DFT results

## Ga4GeSb2Se in No. 121
Boltzmann equation in the hybrid HSE06 results
fractional contribution of the wave-like channel to κph at room temperature (BTE, HSE06 force constants): 1.41 %
lattice thermal conductivity anisotropy ratio κ_max/κ_min at room temperature (BTE, HSE06): 1.15
lowest directional lattice thermal conductivity at room temperature from the Boltzmann transport equation with HSE06: 7.47 W m-1 K-1
average phonon linewidth as a percentage of frequency at room temperature from a BTE calculation at the HSE06 level: 0.96 %
average lattice thermal conductivity at room temperature from the Boltzmann transport equation (HSE06): 8.21 W m-1 K-1
isotropically averaged κph for 20 nm grains at room temperature at the HSE06 level: 2.24 W m-1 K-1

## Ti6BN3 in No. 11
r2SCAN results
total magnetic moment per atom: 0.0 μ_B/atom